The O atom (of those within 4 Å) whose 1s level changes most at an O vacancy (charge +2) in InGaZnO4 in the amorphous state was studied in r2SCAN with half a core hole (remark: such values missed their lab check; a learned potential made the glass; some sites include a lasting rearrangement of the glass), where its site-averaged O K-edge XANES onset energy (71 sites, 0.25 Mb cross-section criterion, 1 eV broadening, energy scale aligned with the measured ZnO peak) equals 531.77 eV, its 71-site minimum of the O K-shell photoabsorption threshold Eth (0.25 Mb crossing, 1 eV smearing, calibrated to the experimental ZnO peak position) equals 530.65 eV, its highest O K-edge XAS onset energy among 71 sites (at a cross section of 0.25 Mb, broadened by 1 eV, aligned to the experimental ZnO peak) equals 533.13 eV, its site-to-site variation in the oxygen K-edge onset (1σ, 71 sites) equals 0.52 eV and its mean O K-edge onset energy of the 5 sites coordinated by 2 In and 1 Ga (at a cross section of 0.25 Mb, 1 eV broadening, aligned to the experimental ZnO peak) equals 531.28 eV.
Within r2SCAN with half a core hole, an O atom (neighbours Zn at 2.05 Å (which has 4 O), In at 2.15 Å (6 O), In at 2.17 Å (6 O), In at 2.20 Å (3 O); 3.39 Å from the defect) at an O vacancy (charge 0; the missing O was bonded to 1 In and 2 Ga; nearest metals In at 1.5 Å, Ga at 1.7 Å, Ga at 2.8 Å, Zn at 3.2 Å and Zn at 3.3 Å) in a-In–Ga–Zn–O with cation ratio In:Ga:Zn = 2:1:1 (spectral broadening 1 eV, measured ZnO peak used as the energy calibration standard) (remark: such values missed their lab check; a learned potential made the glass) is found to have a photon energy at which the O K-edge absorption cross section first reaches 0.25 Mb of 531.31 eV, an O K-edge absorption centroid position in the 528–548 eV window of 538.36 eV, an O K-edge XANES peak energy (peak 1 of 4) of 533.9 eV, an energy of the 2nd of 4 maxima in the oxygen K-edge X-ray absorption spectrum of 537.3 eV, an O K-edge absorption peak energy (3rd of 4 peaks) of 540.9 eV and an energy position of peak 4 of 4 in the O K-edge X-ray absorption near-edge structure of 545.9 eV.
Within LAK with a full core hole on r2SCAN geometries, an O atom (neighbours Ga at 1.94 Å (which has 4 O), Zn at 2.00 Å (5 O), Zn at 2.03 Å (4 O), In at 2.17 Å (5 O); 2.52 Å from the defect) at an O vacancy (charge +2; the missing O was bonded to 1 In, 1 Ga and 2 Zn; nearest metals Ga at 2.2 Å, Zn at 2.2 Å, Zn at 2.3 Å, In at 2.5 Å and Zn at 2.9 Å) in a-In–Ga–Zn–O with cation ratio In:Ga:Zn = 1:3:6 (spectral broadening 1 eV, measured ZnO peak used as the energy calibration standard) (remark: such values missed their lab check; a learned potential made the glass) is found to have a photon energy at which the O K-edge absorption cross section first reaches 0.25 Mb of 532.27 eV, an O K-edge absorption centroid position in the 528–548 eV window of 538.43 eV, an O K-edge XANES peak energy (peak 1 of 3) of 533.8 eV, an energy of the 2nd of 3 maxima in the oxygen K-edge X-ray absorption spectrum of 535.2 eV and an O K-edge absorption peak energy (3rd of 3 peaks) of 543.6 eV.
Within r2SCAN with a full core hole, an O atom (neighbours Ga at 1.92 Å (which has 4 O), In at 2.13 Å (6 O), In at 2.30 Å (6 O), In at 2.34 Å (6 O)) in a-In–Ga–Zn–O with cation ratio In:Ga:Zn = 4:1:1 (no defects, quench #6, broadening = 1 eV, energy calibrated to expt. ZnO peak) (remark: such values missed their lab check; a learned potential made the glass) is found to have a photon energy at which the O K-edge absorption cross section first reaches 0.25 Mb of 532.02 eV, an O K-edge absorption centroid position in the 528–548 eV window of 538.35 eV, an O K-edge XANES peak energy (peak 1 of 2) of 533.9 eV and an energy of the 2nd of 2 maxima in the oxygen K-edge X-ray absorption spectrum of 537.9 eV.
Within LAK with a full core hole on r2SCAN geometries, an O atom (neighbours In at 2.06 Å (which has 6 O), In at 2.07 Å (5 O), In at 2.13 Å (5 O)) in amorphous oxide of In and Zn in the atomic ratio 5:1 (no defects, quench #6, broadening = 1 eV, energy calibrated to expt. ZnO peak) (remark: such values missed their lab check; a learned potential made the glass) is found to have a photon energy at which the O K-edge absorption cross section first reaches 0.25 Mb of 531.36 eV, an O K-edge absorption centroid position in the 528–548 eV window of 538.24 eV, an O K-edge XANES peak energy (peak 1 of 3) of 533.5 eV, an energy of the 2nd of 3 maxima in the oxygen K-edge X-ray absorption spectrum of 536.9 eV and an O K-edge absorption peak energy (3rd of 3 peaks) of 539.5 eV.
Within r2SCAN with a full core hole, an O atom (neighbours In at 2.05 Å (which has 5 O), In at 2.13 Å (6 O), In at 2.17 Å (6 O)) in amorphous oxide of In and Ga in the atomic ratio 2:1 (no defects, quench #6, broadening = 1 eV, energy calibrated to expt. ZnO peak) (remark: such values missed their lab check; a learned potential made the glass) is found to have a photon energy at which the O K-edge absorption cross section first reaches 0.25 Mb of 531.38 eV, an O K-edge absorption centroid position in the 528–548 eV window of 538.04 eV, an O K-edge XANES peak energy (peak 1 of 2) of 533.2 eV and an energy of the 2nd of 2 maxima in the oxygen K-edge X-ray absorption spectrum of 538.5 eV.
Within LAK with a full core hole on r2SCAN geometries, an O atom (neighbours Ga at 1.91 Å (which has 5 O), In at 2.07 Å (5 O), In at 2.15 Å (6 O)) in a-In–Ga–Zn–O with cation ratio In:Ga:Zn = 3:1:1 (no defects, quench #5, broadening = 1 eV, energy calibrated to expt. ZnO peak) (remark: such values missed their lab check; a learned potential made the glass) is found to have a photon energy at which the O K-edge absorption cross section first reaches 0.25 Mb of 531.42 eV, an O K-edge absorption centroid position in the 528–548 eV window of 538.47 eV, an O K-edge XANES peak energy (peak 1 of 5) of 532.9 eV, an energy of the 2nd of 5 maxima in the oxygen K-edge X-ray absorption spectrum of 535.1 eV, an O K-edge absorption peak energy (3rd of 5 peaks) of 536.8 eV and an energy position of peak 4 of 5 in the O K-edge X-ray absorption near-edge structure of 539.6 eV.
Within LAK with a full core hole on r2SCAN geometries, an O atom (of a hydroxyl; neighbours Ga at 1.87 Å (which has 4 O), Ga at 2.15 Å (5 O), In at 2.34 Å (6 O); H at 0.995 Å; 1.0 Å from the defect) at interstitial H (charge +1; as a hydroxyl; nearest metals Ga at 2.2 Å, Zn at 2.4 Å, Ga at 2.7 Å, In at 2.8 Å and In at 2.9 Å) in a-In–Ga–Zn–O with cation ratio In:Ga:Zn = 1:4:1 (spectral broadening 1 eV, measured ZnO peak used as the energy calibration standard) (remark: such values missed their lab check; a learned potential made the glass) is found to have a photon energy at which the O K-edge absorption cross section first reaches 0.25 Mb of 534.21 eV, an O K-edge absorption centroid position in the 528–548 eV window of 539.76 eV, an O K-edge XANES peak energy (peak 1 of 3) of 536.4 eV, an energy of the 2nd of 3 maxima in the oxygen K-edge X-ray absorption spectrum of 541.2 eV and an O K-edge absorption peak energy (3rd of 3 peaks) of 544.7 eV.
Within r2SCAN with a full core hole, an O atom (neighbours Ga at 1.87 Å (which has 4 O), Zn at 2.08 Å (4 O), In at 2.18 Å (6 O), In at 2.40 Å (6 O); 2.6 Å from the defect) at an O vacancy (charge +2; the missing O was bonded to 1 In and 2 Ga; nearest metals In at 2.4 Å, Ga at 2.4 Å, Zn at 2.7 Å, Zn at 2.8 Å and Zn at 3.0 Å) in a-In–Ga–Zn–O with cation ratio In:Ga:Zn = 1:2:1 (spectral broadening 1 eV, measured ZnO peak used as the energy calibration standard) (remark: such values missed their lab check; a learned potential made the glass) is found to have a photon energy at which the O K-edge absorption cross section first reaches 0.25 Mb of 532.14 eV, an O K-edge absorption centroid position in the 528–548 eV window of 538.16 eV, an O K-edge XANES peak energy (peak 1 of 2) of 534.3 eV and an energy of the 2nd of 2 maxima in the oxygen K-edge X-ray absorption spectrum of 537.8 eV.
Within r2SCAN with a full core hole, an O atom (neighbours Ga at 1.90 Å (which has 6 O), Ga at 1.92 Å (5 O), Zn at 2.09 Å (4 O), Ga at 2.13 Å (6 O)) in amorphous Ga-Zn oxide (Ga:Zn = 5:1) (defect-free, quenched sample 7, 1 eV broadening, energy scale calibrated to ZnO's measured peak) (remark: such values missed their lab check; a learned potential made the glass) is found to have a photon energy at which the O K-edge absorption cross section first reaches 0.25 Mb of 532.71 eV, an O K-edge absorption centroid position in the 528–548 eV window of 539.12 eV, an O K-edge XANES peak energy (peak 1 of 2) of 534.7 eV and an energy of the 2nd of 2 maxima in the oxygen K-edge X-ray absorption spectrum of 540.0 eV.
Within r2SCAN with half a core hole, the mean spectrum of 8 random O atoms in amorphous oxide of In and Zn in the atomic ratio 2:1 (no defects, quench #4, broadening = 1 eV, energy calibrated to expt. ZnO peak) (remark: such values missed their lab check; a learned potential made the glass) is found to have a photon energy at which the O K-edge absorption cross section first reaches 0.25 Mb of 531.39 eV, an O K-edge absorption centroid position in the 528–548 eV window of 538.41 eV, an O K-edge XANES peak energy (peak 1 of 2) of 533.5 eV and an energy of the 2nd of 2 maxima in the oxygen K-edge X-ray absorption spectrum of 537.8 eV.
An O atom (of a hydroxyl; neighbours Ga at 1.89 Å (which has 4 O), Zn at 2.03 Å (4 O); H at 0.999 Å; 1.0 Å from the defect) at interstitial H (charge +1; as a hydroxyl; nearest metals Ga at 2.4 Å, Zn at 2.4 Å, Zn at 2.5 Å, Zn at 2.9 Å and Zn at 3.0 Å) in amorphous oxide of Ga and Zn in the atomic ratio 1:2 (spectral broadening 1 eV, measured ZnO peak used as the energy calibration standard) was studied in r2SCAN with half a core hole (remark: such values missed their lab check; a learned potential made the glass; includes a lasting rearrangement of the glass), where its photon energy at which the O K-edge absorption cross section first reaches 0.25 Mb equals 533.51 eV, its O K-edge absorption centroid position in the 528–548 eV window equals 540.30 eV, its O K-edge XANES peak energy (peak 1 of 2) equals 537.6 eV and its energy of the 2nd of 2 maxima in the oxygen K-edge X-ray absorption spectrum equals 540.2 eV.